Formula; Space group; Method; Remark; Result
NaAg₂TlCl₆ (sodium silver thallium chloride); R3; evGW0@r²SCAN; -; calculated direct gap Eg,dir 2.792 eV
TaW₃CN₃; Pmm2; PET-OMat-S (machine-learned potential); without LO-TO splitting; highest phonon wavenumber at q = 0 (without LO–TO splitting) 668 cm-1